structurally rearranged amorphous Si3N4 surface bearing NH2 and NH groups, one impact of a neutral 50 eV Ar atom, incident 75° off normal, on a line 0.93 Å from H 0.8 Å below the top and 1.55 Å from N 1.4 Å below the top, slab at 0 K, depth measured down from the highest host atom, negative above it / r2SCAN molecular dynamics (remark: one trajectory, not a mean; a learned potential made the glass) / slab kinetic energy at 0.8 fs 0.00 eV / slab kinetic energy at 5 fs 0.00 eV / slab kinetic energy at 9.2 fs 0.01 eV / slab kinetic energy at 13.4 fs 0.23 eV / slab kinetic energy at 17.8 fs 1.90 eV / slab kinetic energy at 18.6 fs 2.21 eV